With r2SCAN, we obtain for GaB5As6 (Pmm2) (-3% uniaxial strain along [001]) a unit-cell parameter a of 3.494 Å, a lattice parameter b of 10.59 Å, a cell length c of 4.795 Å, a mass density of 5.367 g/cm³, a mean nearest-neighbour distance of 2.094 Å and a minimum first-shell distance around As of 2.045 Å.